Task: estimate the transition-state theory on r²SCAN+rVV10 result for RuO4 adsorbed on a full inhibitor layer of butyltrihydroxysilane (bound by Si(nBu)(OH)3 + H* → SiC4H11O2* + H2O; 2.8 per nm²), less one molecule per cell, on non-crystalline SiO2 with 4.1 surface OH groups per square nanometer (1.45 nm² of surface per supercell) (remark: not checked against measurements; one patch of a glass that a learned potential made; the slab has a lower form; with estimated vibrations).
Answer: activation energy for molecular desorption from the Arrhenius equation at 250 °C 0.62 eV, base-10 logarithm of the Arrhenius A factor for non-dissociative desorption in s⁻¹ at 250 °C 15.4, log10(k_des/s⁻¹) for molecular desorption at 150 °C 7.9, log10(k_des/s⁻¹) for molecular desorption at 250 °C 9.4 and log10(k_des/s⁻¹) for molecular desorption at 350 °C 10.3

Task: estimate the transition-state theory on optB88-vdW//r²SCAN+rVV10 result for MoCl5 adsorbed on a full inhibitor layer of butanethiol (bound by BuSH → C4H9S* + ½ H2; 5.6 per nm²), less one molecule per cell, on bare TiN(100) (1.78 nm² cell) (remark: not checked against measurements; the adsorbed precursor is ionized, so this holds only at about one per cell; the reference layer relaxed to a lower form; with estimated vibrations).
Answer: activation energy for molecular desorption from the Arrhenius equation at 400 °C 1.00 eV, log10(k_des/s⁻¹) for molecular desorption at 250 °C 7.2, log10(k_des/s⁻¹) for molecular desorption at 400 °C 9.3 and log10(k_des/s⁻¹) for molecular desorption at 550 °C 10.7